We ran r2SCAN on HSE06 geometries on a Sn–Sn defect pair (Sn_Hf–Sn_Hf) in baddeleyite-type hafnia (charge -1, spin 1/2, about C1 symmetry, nucleus: O with 3 Hf at 2.14 to 2.19 Å and 1 Sn at 2.30 Å, 2.3 Å from the atom with the most spin) (remark: this charge is never the stable one) and found that its quadrupole coupling eQVzz/h of ¹⁷O is -0.98 MHz and its net spin on the atom (in its Voronoi cell) is 0.098 electrons.
We ran r2SCAN on HSE06 geometries on Pt on Zr's site in monoclinic ZrO2 (P21/c) (charge -3, spin 1/2, about C1 symmetry, nucleus: O with 3 Zr at 2.03 to 2.25 Å, 5.02 Å from the atom with the most spin) (remark: this charge is never the stable one) and found that its quadrupole coupling eQVzz/h of ¹⁷O is -0.67 MHz and its net spin on the atom (in its Voronoi cell) is 0.007 electrons.
When Ir on Al's site in alpha-Al2O3 (R-3c) (charge +3, spin 3/2, about C3 symmetry, nucleus: O with 1 Ir at 1.87 Å and 3 Al at 1.93 to 2.12 Å, 1.87 Å from the atom with the most spin, mean of 3 alike) is calculated with r2SCAN on HSE06 geometries, the quadrupole coupling eQVzz/h of ¹⁷O is -3.87 MHz and the net spin on the atom (in its Voronoi cell) is 0.283 electrons.
When P on Si's site next to P on Si's site in HfSiO4 (I41/amd) (charge -1, spin 1/2, about C1 symmetry, nucleus: O with 1 P at 1.72 Å and 2 Hf at 2.11 to 2.12 Å, 1.72 Å from the atom with the most spin, the higher in isotropic coupling's size of 2 such) is calculated with r2SCAN on HSE06 geometries (remark: this charge is never the stable one), the quadrupole coupling eQVzz/h of ¹⁷O is -3.78 MHz and the net spin on the atom (in its Voronoi cell) is 0.111 electrons.
When Mg on Si's site next to Sn on Si's site in alpha-quartz SiO2 (P3221) (charge -1, spin 1/2, about C1 symmetry, nucleus: O with 1 Sn at 1.93 Å and 1 Mg at 2.01 Å, with the most spin) is calculated with r2SCAN on HSE06 geometries (remark: HSE06, which gave the structure, may spread the hole too far), the quadrupole coupling eQVzz/h of ¹⁷O is 9.46 MHz and the net spin on the atom (in its Voronoi cell) is 0.597 electrons.
When N on O's site next to Na on Mg's site in MgO (Fm-3m) (charge +3, spin 1/2, about C1 symmetry, nucleus: O with 1 N at 1.37 Å and 6 Mg at 2.18 to 2.47 Å, 1.37 Å from the atom with the most spin) is calculated with r2SCAN on HSE06 geometries, the quadrupole coupling eQVzz/h of ¹⁷O is -12.5 MHz and the net spin on the atom (in its Voronoi cell) is 0.145 electrons.
We ran r2SCAN on HSE06 geometries on a Co-on-Ti substitution (Co_Ti) in anatase (titania) (charge 0, spin 1/2, about C2v symmetry, nucleus: O with 1 Co at 1.88 Å and 2 Ti at 1.94 to 2.00 Å, 1.88 Å from the atom with the most spin, mean of 2 alike) (remark: a lower, rearranged state exists) and found that its quadrupole coupling eQVzz/h of ¹⁷O is -5.55 MHz and its net spin on the atom (in its Voronoi cell) is 0.032 electrons.